Calculated properties

| Crystal | Space group | Method | Result |
|---|---|---|---|
| BiMg₃Rh | Pmma, orthorhombic | r²SCAN | unscreened Drude plasma frequency ħω_p 5.01 eV; minimum unscreened plasma energy over polarizations 4.10 eV; lowest bulk plasmon energy 12.87 eV; negative of the ratio of the real to the imaginary part of the permittivity at 633 nm 0.20; solar energy absorption of an opaque layer 39 %; fraction of daylight transmitted by a 10-nm-thick film 27 % |
| As₂HfSc | I4₁/amd, tetragonal | r²SCAN | unscreened Drude plasma frequency ħω_p 4.92 eV; minimum unscreened plasma energy over polarizations 4.31 eV; lowest bulk plasmon energy 18.59 eV; solar energy absorption of an opaque layer 53 %; fraction of daylight transmitted by a 10-nm-thick film 41 %; hyperbolic bandwidth 0.00 eV |
| Al₃Cu₂Mg₂ | C2/m, monoclinic | r²SCAN | unscreened Drude plasma frequency ħω_p 6.63 eV; minimum unscreened plasma energy over polarizations 5.97 eV; lowest bulk plasmon energy 14.38 eV; negative of the ratio of the real to the imaginary part of the permittivity at 633 nm 0.29; solar energy absorption of an opaque layer 29 %; fraction of daylight transmitted by a 10-nm-thick film 16 % |
| Ga₂Mg₉Sr | I4₁/amd, tetragonal | r²SCAN | unscreened Drude plasma frequency ħω_p 3.37 eV; minimum unscreened plasma energy over polarizations 3.15 eV; lowest bulk plasmon energy 11.15 eV; negative of the ratio of the real to the imaginary part of the permittivity at 633 nm 0.97; solar energy absorption of an opaque layer 24 %; fraction of daylight transmitted by a 10-nm-thick film 17 % |